DFT results

H⁻ formation from gaseous GeH2(NH2)2 by electron-induced ion-pair dissociation, leaving GeH(NH2)2⁺ was studied in ωB97M-V//ωB97X-D3(BJ) (remark: not checked against measurements), where its thermochemical threshold energy at 0 K equals 8.90 eV.

Within PBE0-D3(BJ)//ωB97X-D3(BJ), the gas-phase dissociative electron attachment e⁻ + NHSiMe3 → SiMe3⁻ + NH (parent molecule: trimethylsilylaminyl radical) (remark: not checked against measurements) is found to have a thermochemical threshold energy at 0 K of 3.10 eV.